Crystal	Space group	Case	Functional	Remark	Result
RuSi	Pm-3m, no. 221	vacancy-mediated Na diffusion, substituting for Ru, as a complex with a vacant Ru site	DFT-r2SCAN	not checked against measurements; an upper bound; sensitive to the numerical settings; activation energies built on it missed their lab check	migration energy for three-dimensional diffusion 3.82 eV; highest saddle-point energy for solute jumps, relative to the most stable solute–vacancy pair 1.31 eV
near-interface V_O–H defect in the Al<sub>2</sub>O<sub>3</sub>/GaN(0001) stack	-	Ga-face (0001) GaN/a-Al<sub>2</sub>O<sub>3</sub> interface 1, 4.8 Å into the Al<sub>2</sub>O<sub>3</sub>	TASK	one site in one model; the passivant doesn't stay bonded at the defect; includes a wider rearrangement of the stack; the same calculation in HSE06 missed its lab check	defect transition level (+3/+1) above E<sub>V</sub> of GaN 1.40 eV
bixbyite In<sub>2</sub>O<sub>3</sub>	-	O–Mo complex (O<sub>i</sub>–Mo<sub>In</sub>), C1-symmetric defect with net charge 0	HSE06 at r2SCAN's lattice	-	O–Mo bond length at the defect 1.792 Å
reaction Ni(tmeda)Cl<sub>2</sub>* + Al(CH<sub>3</sub>)<sub>2</sub>* → Ni(tmeda)Cl* + Al(CH<sub>3</sub>)<sub>2</sub>Cl* on Al-terminated Ni<sub>2</sub>Al<sub>3</sub>(10-11)	-	tmeda: tetramethylethylenediamine	rev-vdW-DF2	this method missed its lab check; a lower path, on which other bonds change too, may exist; a much lower path may exist	activation energy relative to the separately adsorbed reactants 1.36 eV
clean Mo(110) surface	-	Ti atom (bonded to 4 O, and to 2 Mo of the surface) of intact adsorbed Ti(OMe)4, adsorbate coverage of 0.89 per nm²	RPBE ΔSCF on r2SCAN+rVV10 geometries	its lab check passed, but had no case like this; its calibration, in a metal, may not carry over; less sure for a transition metal in a compound	E<sub>B</sub>(Ti 2p3/2) (E<sub>F</sub> = 0, calibrated to one experimental line) 454.57 eV
a-InGaZnO (In:Ga:Zn = 1:1:2)	-	Zn atom (bonded to 4 O; 2.47 Å from the defect) at interstitial H (charge -1; as a hydroxyl; nearest metals Zn at 2.5 Å, Zn at 2.6 Å, Zn at 2.6 Å, Zn at 2.6 Å and In at 2.7 Å)	DFT-r2SCAN	such values missed their lab check; a learned potential made the glass; it may ionize in a larger cell; metals trap two of the electrons, and in HSE06 such forms are almost never as stable as charge +1; includes a lasting rearrangement of the glass; the sign means little, as η is near 1	zinc-67 quadrupolar coupling C_Q 24.1 MHz; EFG asymmetry parameter η 0.92
elementary step O<sub>3</sub>* + * → O<sub>2</sub>* + O* on Ni(111)	-	-	harmonic transition-state theory on optB88-vdW//rev-vdW-DF2	the same calculation in rev-vdW-DF2 missed its lab check on barriers; a stray imaginary mode, so a lower structure may lie near; it probably has a faster way to split; no saddle, as the path falls straight to the products; further bonds break past the saddle	log₁₀ of the forward rate constant k<sub>f</sub> (s⁻¹) at 200 °C 12.2; log₁₀ of the forward rate constant k<sub>f</sub> (s⁻¹) at 300 °C 12.2; log₁₀ of the forward rate constant k<sub>f</sub> (s⁻¹) at 400 °C 12.2
initially bare rutile SnO2(110), after replacing 2.3 O per nm² by 2 F each	-	1.29 nm² cell	RPBE//r2SCAN+rVV10	sensitive to the slab's thickness	modification-induced vacuum level shift, measured against the potential deep inside the slab 0.86 eV
diamond(100)-(2×1), with one H on each dimer atom, after adsorbing 7.9 O per nm²	-	reaction 1/2 O2(g) → O(surface), 1.01 nm^2 surface supercell	r2SCAN+rVV10	this method missed its lab check on metals	average ΔE of reaction over the coverage range from zero to the present coverage -1.87 eV; ΔE<sub>r</sub> averaged over the coverage interval starting at 2.0 nm⁻² and ending at this coverage -1.90 eV
hydroxylated wurtzite ZnO(0001), with 5.6 bridging OH per nm²	-	Si atom (bonded to H and 3 Cl, and to O of the surface) of intact adsorbed SiHCl3, coverage 0.92 per nm²	PBEsol ΔSCF on r2SCAN+rVV10 geometries	not checked against measurements; the slab has an unscreened polarization field; at best metastable, as a reacted form is lower; a bond of the surface opens	Si 2p3/2 core-electron binding energy shift (ΔCEBE) from Si attached to H and 3 Cl in gaseous SiHCl<sub>3</sub> -3.45 eV
Pca2_1 ZrO<sub>2</sub> (001) slab in vacuum (6 cation layers)	-	polar axis along c, 1×2 supercell (53 Å²) with 2 OH⁻ adsorbed on the positive surface and 2 H⁺ on the negative, 1 Hf substituting for Zr in the negative surface's outermost cation layer	LDA on r2SCAN+rVV10 geometries	the same calculation in r2SCAN+rVV10 missed its lab check	segregation energy from the film's middle (negative if favorable) 0.020 eV per Hf
HfC	Fm-3m	Au on C's site	RPBE on r2SCAN geometries	not checked against measurements	solution energy of Au relative to bulk Au and diamond 4.30 eV
ordered Ge0.25Si0.75	P-4m2	Ge-site Ce, alloy with an ordered atomic arrangement	DFT-HSE06	a charge may not be stable; this method missed its lab check on levels	no-phonon line energy for hole trapping by the defect in charge state -1 0.49 eV; relaxation energy for hole capture in charge state -1 0.16 eV; average phonon energy for hole capture in charge state -1 26 meV; lower bound on the electron–phonon coupling strength (Huang–Rhys S) for hole capture at defect charge -1 6.3; classical NMP hole-capture barrier (initial charge state -1) 0.16 eV; emission peak energy for radiative hole capture in charge state -1 0.33 eV
BN	F-43m, no. 216	Si–O complex (SiB–ON), charge +1, spin 1/2, about Cs symmetry, nucleus: O with 2 B at 1.51 Å and 1 Si at 1.66 Å, part of the defect, 2.09 Å from the atom with the most spin	PBEsol on HSE06 geometries	this charge is never the stable one	isotropic part of the ¹⁷O hyperfine tensor -248 MHz; electron–nuclear dipolar coupling constant T for ¹⁷O (A∥ = A<sub>iso</sub> + 2T) -14.5 MHz; eQV_zz/h at the ¹⁷O nucleus 5.49 MHz; spin-up minus spin-down electron count in the atom's Voronoi cell 0.111 electrons
NiSi<sub>2</sub>	Fm-3m, no. 225	interstitial Re (Re<sub>i</sub>) diffusion	DFT-r2SCAN	-	QTAIM (Bader) net atomic charge of Re at the saddle point -1.08 e; magnetic moment of Re at the transition state 0.36 μ_B; relaxation volume at the saddle point 24.9 Å3; minimum Re-Si distance at the transition state 2.27 Å; minimum Re-Ni distance at the transition state 2.58 Å
monoclinic ZrO2	P21/c	interstitial C, net spin 1 μB at charge -3 and 0 μB at charge -4, in a metastable form at charge -3	DFT-r2SCAN	one charge is never the lowest (negative U); the same atoms are lower as another defect; the host also self-traps holes; such energies were too low in their lab check	vertical luminescence energy for valence-band hole capture, initial defect charge -4 1.59 eV; vertical optical transition energy for hole ionization at q = -3 3.99 eV
AlN(10-10) with each topmost Al capped by one OH and each topmost N by one H	-	etch step *Al + *OH + HF(g) + HF(g) → *Al-F + HF(g) + H2O(g) (HF turning OH into H2O, with a second HF as the proton's relay), supercell cross-section 0.93 nm²	RPBE//r2SCAN+rVV10	not checked against measurements; the surface is metastable, as it has a lower form	energy barrier from the adsorbed reactants to the transition state 0.50 eV; transition-state energy minus the sum of the isolated reactant energies -0.24 eV; transition-state energy relative to the adsorbed products 0.23 eV; effective barrier (largest energy rise from an earlier to a later state along the pathway, including desorption) 0.50 eV
gallium in place of an zirconium atom in amorphous ZrB<sub>2</sub>	-	averaged over sites	PBEsol on r2SCAN geometries	not checked against measurements; a learned potential made the glass; only 2 sites gave a value; sites were chosen for an easy hop of the host's atom	vacancy exchange barrier with a neighboring Zr vacancy 0.37 eV
In-Zn-O in the amorphous phase (In:Zn at. ratio 1:3)	-	O atom (bonded to 4 Zn; 2.97 Å from the defect) at an O vacancy with one H 2.2 Å away (charge -1; as H on metal; the missing O was bonded to 1 In and 3 Zn; the metals nearest to the vacant site are Zn at 1.6 Å, In at 1.9 Å, Zn at 2.1 Å, Zn at 2.2 Å and Zn at 3.2 Å)	DFT-r2SCAN	not checked against measurements; a learned potential made the glass; the structure isn't a minimum in HSE06; it may ionize in a larger cell; metals trap two of the electrons, and in HSE06 such forms are almost never as stable as charge +1; without the cell's charged background, about 0.2 eV higher per unit of positive charge; with the core hole its sign may differ	initial-state oxygen 1s core-electron binding energy minus its mean value in the film without defects -0.14 eV; O 1s binding energy shift without final-state effects, relative to the same atom in the absence of the defect -0.11 eV
SiO2 on Si(110)	-	Si dangling bond (backed by three Si, a centre of the Pb family) near the interface, 0.9 Å into the Si from interface 1, total charge 0, reaction: Si• + H2S → Si-SH + H	HISS	one path at one site in one model; the bonds that change differ from those named; the released atom ends up bonded, not free; the products have a lower arrangement; not checked against measurements	activation energy for the reverse reaction, E<sub>a</sub>,r 0.72 eV
aqueous conversion of [Co(C7H3NO4)(H2O)3] (distorted octahedral, quartet, ligand bound by 2 carboxyl O and 1 ring N) to [Co(C7H3NO4)(H2O)2] (trigonal bipyramidal, quartet, ligand bound by 2 carboxyl O and 1 ring N)	-	balanced by liquid water; ligand, in any protonation state: dipicolinate	ωB97M-V/SMD//B3LYP-D4 with no outer waters	not checked against measurements	standard Gibbs free energy change at 25 °C 14.6 kJ/mol
P-doped silica glass (PSG, atomic P/Si = 1/8, Si<sub>32</sub>P<sub>4</sub>O<sub>74</sub> supercell)	-	reaction Si-O + CH3OH → Si-OCH3 + H-O of one molecule with one Si-O bond, at one 1.63 Å bond selected for low transition-state and product energies, attacked Si coordinated by 4 O, leaving O by 2 Si, Si–O–Si angle 126°	PBE0-D3(BJ) on r2SCAN+rVV10 geometries	not checked against measurements; the glass is a bond-switching model	insertion energy of the intact molecule from the gas phase to a site beside the bond in the empty glass -0.42 eV
amorphous Al<sub>2</sub>O<sub>3</sub> with 7.2 OH groups/nm²	-	N atom (bonded to 2 C and Hf, and to Al of the surface) of intact adsorbed Hf(NEtMe)4, adsorbate coverage of 0.45 per nm²	r2SCAN ΔSCF on r2SCAN+rVV10 geometries	its lab check passed, but had no case like this; one small patch, and a learned potential made the glass; the surface is metastable, as it has a lower form; at best metastable, as a reacted form is lower	N 1s BE (vs. E<sub>vac</sub> of the adsorbate-free surface, one-point calibration to experiment) 403.31 eV
Zr at the (21-31) twin boundary in hcp Ru	-	one solute atom per 0.93 nm²	DFT-r2SCAN	not checked against measurements; the host has moments that may be an artifact	free-surface segregation energy, ΔE<sub>seg</sub>^FS, relative to substitutional solute in bulk Ru, for the lowest-energy site on either fracture surface (negative = segregation favored) -1.99 eV